DFT results

According to r²SCAN, TiGa3 (space group Pm-3m) (remark: without LO-TO splitting) has a top optical phonon of 249 cm-1.

According to PBEsol, HfTiV2O8 (space group Cm) has a net moment of 0.17 μB/atom.

According to PBE, Na2AgSn (space group P63/mmc) (+1.5% uniaxial strain parallel to [0001]) has a calculated band gap of 0.00 eV.

According to PBEsol, Li2TaNbO6 (space group C2/m) (remark: doubtful) has a hole mass (harmonic mean over directions) of 1.481 m_e.